When MnFeSi8 [Cmmm, No. 65] is calculated with r2SCAN (remark: doubtful), the magnetic moment is 0.16 μB per atom.
When MgIn2ZrN4 [I-42m, No. 121] is calculated with MACE-MPA-0 (machine-learned potential), the atomic volume is 15.3 Å³/atom.
When Sn4CdPbS2Te4 [Cm, No. 8] is calculated with PBEsol, the G_VRH is 21.92 GPa, the E_Hill is 57.17 GPa, the Poisson's ratio from the Hill-averaged bulk and shear moduli is 0.304, the polycrystalline longitudinal sound velocity is 3.402 km s⁻¹ and the transverse acoustic velocity vT in polycrystalline form is 1.805 km s⁻¹.
We ran PBEsol on Al4As3Sb [Pmm2] (+1% biaxial strain in the (001) plane, other dimensions held) and found that its energy relative to the unstrained structure is 2.150 meV atom⁻¹ and its direction-averaged in-plane stress σip (positive for tension) is 1.436 GPa.
When Nb4B2SnTe [P-6m2, No. 187] is calculated with MACE-MPA-0 (machine-learned potential), the lowest Γ-point phonon frequency excluding acoustic modes (imaginary reported as negative) is 74.99 cm^-1.
We ran PBEsol on MgBeCd4Se2Te4 [C2, No. 5] (+2% uniaxial strain along [010], other dimensions held) (remark: doubtful) and found that its mean electronic dielectric constant ε∞ is 7.940 and its orientationally averaged refractive index in the long-wavelength limit is 2.818.
We ran DD-r2SCANH on ordered SnS1.5Te0.5 [P-3m1, No. 164] (+1% biaxial strain in the (0001) plane, other dimensions held) and found that its theoretical minimum vertical band gap is 1.444 eV.
We ran PBEsol on Mo2SnPbO8 [P21, No. 4] and found that its atomic volume is 16.2 Å³/atom.